First-principles data

Crystal, System, Theory, Remark, "ΔG‡(25 °C, largest rise from reactants or any earlier minimum) [kJ/mol]", per-bond log10 TST rate (rate in s⁻¹) for 1 M etchant at T = 25 °C
the aqueous oxidation of the Ge-Ge bond of GeH2(OH)-GeH3 (a cluster model of germanium) by ClO⁻, "3 further explicit waters, etchant at 1 mol/L, multistep oxidation", r2SCAN-D4/SMD//B3LYP-D4, "this method missed its lab check; only the oxidant's O transfer was searched, and its Cl transfer may be much faster; ωB97M-V's barriers for Ge and SiGe are far above those from measured etch rates", 50.9, 3.9